NbS2 (R-3m), +4.5% uniaxial strain along [1-100] / r2SCAN+D3(BJ) / average strain perpendicular to the loading direction: -0.874 %
BaCuBiS3 (P21/m), +1.5% uniaxial strain along [010], other dimensions held / DFT-HSE06 / calculated E_g (direct): 1.800 eV
cubic Cr2P (Fm-3m) / PBEsol+DMFT / calculated electronic band gap: 0.00 eV
triclinic C12H16Cl2AgN4O2 (P-1) / HSE06+D3(BJ) (remark: doubtful: a missing or small moment may come from starting with too little spin, or none) / calculated electronic band gap: 0.00 eV
γ-MoC / PBEsol+DMFT / largest long-lived d-shell local moment in the paramagnetic state: 0.072 μ_B / maximum instantaneous local moment of a d shell: 1.704 μ_B / m*/m_band: 1.061
tetragonal FeTi2Si2 (P4/mbm), lattice parameters set to FeTi2Ge2 values / WC / total magnetic moment per atom: 0.22 μB per atom
Zn4STe3 (R3m) / Stillinger-Weber (force field) / C44: 24.12 GPa / Poisson's ratio (Voigt–Reuss–Hill average): 0.329 / v_L (polycrystal): 4.589 km s⁻¹ / transverse sound velocity v_t of the polycrystalline aggregate: 2.317 km s⁻¹ / Debye temperature from elastic constants: 260.7 K
monoclinic ordered ZrI0.5Cl0.5Br2 (Cm), ordering with Cm symmetry, 67% of pairs unlike / rev-vdW-DF2 (remark: doubtful: it relaxed to a cell whose proportions differ from the given one's by over 8%) / calculated electronic band gap: 0.00 eV
tetragonal NpSbS (P4/nmm) / DFT-PBEsol / total magnetic moment per atom: 1.27 μB per atom
orthorhombic CuCoSnS4 (Imma) / DFT-r2SCAN / average volume per atom: 17.8 Å3/atom
rhombohedral Hf2Nb2WC5 (R3m), -0.8% (0001) biaxial strain / DFT-HSE06 / DOS near E_F (about ±0.2 eV): 0.203 states/eV per atom / E_strain: 2.940 meV/atom / half-trace of the in-plane stress tensor (compression negative): -5.054 GPa
trigonal MnIr3Al2 (P-3m1), at 5 GPa / DFT-PBEsol / total magnetic moment per atom: 0.67 μB per atom